Relaxed structures from a DFT study of CH adsorbed on Rh(100)

They can include metastable forms and reference structures, such as a clean host or a free molecule. Learned potentials proposed many of the starting structures, and made any amorphous part.

A slab (CHRh80), relaxed in rev-vdW-DF2 with the first 48 atoms held:
82
Lattice="10.7803 0 0 0 10.7803 0 0 0 22.5" pbc="T T F"
Rh 0 0 6
Rh 2.695 0 6
Rh 5.39 0 6
Rh 8.085 0 6
Rh 0 2.695 6
Rh 2.695 2.695 6
Rh 5.39 2.695 6
Rh 8.085 2.695 6
Rh 0 5.39 6
Rh 2.695 5.39 6
Rh 5.39 5.39 6
Rh 8.085 5.39 6
Rh 0 8.085 6
Rh 2.695 8.085 6
Rh 5.39 8.085 6
Rh 8.085 8.085 6
Rh 1.347 1.347 7.906
Rh 4.043 1.347 7.906
Rh 6.738 1.347 7.906
Rh 9.433 1.347 7.906
Rh 1.347 4.043 7.906
Rh 4.043 4.043 7.906
Rh 6.738 4.043 7.906
Rh 9.433 4.043 7.906
Rh 1.347 6.738 7.906
Rh 4.043 6.738 7.906
Rh 6.738 6.738 7.906
Rh 9.433 6.738 7.906
Rh 1.347 9.433 7.906
Rh 4.043 9.433 7.906
Rh 6.738 9.433 7.906
Rh 9.433 9.433 7.906
Rh 0 0 9.811
Rh 2.695 0 9.811
Rh 5.39 0 9.811
Rh 8.085 0 9.811
Rh 0 2.695 9.811
Rh 2.695 2.695 9.811
Rh 5.39 2.695 9.811
Rh 8.085 2.695 9.811
Rh 0 5.39 9.811
Rh 2.695 5.39 9.811
Rh 5.39 5.39 9.811
Rh 8.085 5.39 9.811
Rh 0 8.085 9.811
Rh 2.695 8.085 9.811
Rh 5.39 8.085 9.811
Rh 8.085 8.085 9.811
Rh 4.043 1.346 11.736
Rh 1.351 1.351 11.721
Rh 6.734 1.351 11.721
Rh 9.433 1.351 11.732
Rh 1.346 4.043 11.736
Rh 4.043 4.043 11.728
Rh 6.739 4.043 11.736
Rh 9.433 4.043 11.746
Rh 1.351 6.734 11.721
Rh 4.043 6.739 11.736
Rh 6.734 6.734 11.721
Rh 9.433 6.734 11.732
Rh 1.351 9.433 11.732
Rh 4.043 9.433 11.746
Rh 6.734 9.433 11.732
Rh 9.433 9.433 11.699
Rh 2.686 0.005 13.552
Rh 5.399 0.005 13.552
Rh 0.005 2.686 13.552
Rh 2.693 2.693 13.553
Rh 5.392 2.693 13.553
Rh 8.081 2.686 13.552
Rh 0.005 5.4 13.552
Rh 2.693 5.392 13.553
Rh 5.392 5.392 13.553
Rh 8.081 5.399 13.552
Rh 2.686 8.081 13.552
Rh 5.399 8.081 13.552
Rh 8.098 8.098 13.619
Rh 10.767 8.098 13.619
Rh 8.098 10.767 13.619
Rh 10.767 10.767 13.619
C 9.433 9.433 14.513
H 9.432 9.433 15.624

A slab (CHRh80), relaxed in rev-vdW-DF2 with the first 48 atoms held:
82
Lattice="10.7803 0 0 0 10.7803 0 0 0 22.5" pbc="T T F"
Rh 0 0 6
Rh 2.695 0 6
Rh 5.39 0 6
Rh 8.085 0 6
Rh 0 2.695 6
Rh 2.695 2.695 6
Rh 5.39 2.695 6
Rh 8.085 2.695 6
Rh 0 5.39 6
Rh 2.695 5.39 6
Rh 5.39 5.39 6
Rh 8.085 5.39 6
Rh 0 8.085 6
Rh 2.695 8.085 6
Rh 5.39 8.085 6
Rh 8.085 8.085 6
Rh 1.347 1.347 7.906
Rh 4.043 1.347 7.906
Rh 6.738 1.347 7.906
Rh 9.433 1.347 7.906
Rh 1.347 4.043 7.906
Rh 4.043 4.043 7.906
Rh 6.738 4.043 7.906
Rh 9.433 4.043 7.906
Rh 1.347 6.738 7.906
Rh 4.043 6.738 7.906
Rh 6.738 6.738 7.906
Rh 9.433 6.738 7.906
Rh 1.347 9.433 7.906
Rh 4.043 9.433 7.906
Rh 6.738 9.433 7.906
Rh 9.433 9.433 7.906
Rh 0 0 9.811
Rh 2.695 0 9.811
Rh 5.39 0 9.811
Rh 8.085 0 9.811
Rh 0 2.695 9.811
Rh 2.695 2.695 9.811
Rh 5.39 2.695 9.811
Rh 8.085 2.695 9.811
Rh 0 5.39 9.811
Rh 2.695 5.39 9.811
Rh 5.39 5.39 9.811
Rh 8.085 5.39 9.811
Rh 0 8.085 9.811
Rh 2.695 8.085 9.811
Rh 5.39 8.085 9.811
Rh 8.085 8.085 9.811
Rh 1.347 1.346 11.736
Rh 4.039 1.352 11.721
Rh 6.738 1.351 11.732
Rh 9.437 1.352 11.721
Rh 1.347 4.043 11.728
Rh 4.044 4.043 11.736
Rh 6.738 4.043 11.746
Rh 9.431 4.043 11.736
Rh 1.347 6.739 11.736
Rh 4.039 6.734 11.722
Rh 6.738 6.734 11.732
Rh 9.437 6.734 11.722
Rh 1.347 9.433 11.746
Rh 4.039 9.433 11.732
Rh 6.738 9.433 11.699
Rh 9.436 9.433 11.732
Rh 2.705 0.005 13.552
Rh 10.771 0.005 13.552
Rh 2.697 2.693 13.554
Rh 5.386 2.686 13.552
Rh 8.089 2.686 13.552
Rh 10.778 2.693 13.554
Rh 2.697 5.393 13.554
Rh 5.386 5.4 13.552
Rh 8.09 5.4 13.552
Rh 10.778 5.393 13.554
Rh 2.704 8.081 13.552
Rh 5.404 8.099 13.619
Rh 8.072 8.099 13.619
Rh 10.771 8.081 13.552
Rh 5.403 10.767 13.618
Rh 8.072 10.767 13.618
C 6.738 9.434 14.514
H 6.738 9.434 15.625
